Computed values

Q: What does HSE06 give for Mn2CoGe in F-43m (-1% biaxial strain in the (001) plane) (remark: doubtful: the run may have ended in a false, metastable or unconverged electronic or spin state)?
A: The density of states within about 0.2 eV of the Fermi level is 0.160 states/eV per atom, the spin polarisation near the Fermi level is 69.42 %, the largest spin moment on one atom is 3.981 μB, the energy relative to the unstrained cell is 0.719 meV/atom and the mean in-plane stress, positive in tension is -0.734 GPa.

Q: What does PBEsol give for AgSbTe in C2/m?
A: The density of states within about 0.2 eV of the Fermi level is 0.277 states/eV per atom, the shear modulus (Hill average) is 14.06 GPa, the Young's modulus (Hill average) is 37.76 GPa, the Poisson's ratio (Hill average) is 0.343, the longitudinal speed of sound in a polycrystal is 2.816 km/s and the transverse speed of sound in a polycrystal is 1.378 km/s.

Q: What does r2SCANh give for orthorhombic ordered Sc0.5In0.5N in Pmmm?
A: The calculated smallest direct gap is 2.400 eV.

Task: estimate the r2SCAN result for BaCoNiP2 in I-4m2 (remark: without LO-TO splitting).
Answer: top optical phonon 354 cm-1